First-principles data

V_As + 2H defect close to the interface of Al2O3 on In0.5Ga0.5As(001) with cation termination, 2.0 Å beneath interface 1 in In0.5Ga0.5As, upper cation-terminated (001) In0.5Ga0.5As–Al2O3 interface by HISS (remark: one site in one model; a metastable level in HSE06; includes a wider rearrangement of the stack; the same calculation in HSE06 missed its lab check) -> ε(0/-1) − E_VBM, In0.5Ga0.5As 0.73 eV